Crystal	Space group	Method	Gravimetric heat capacity at constant volume (298 K) [kJ/(kg K)]
scheelite HfGeO4	-	DFT (r2SCAN)	0.338
Al2S3	No. 167	DFT (r2SCAN)	0.709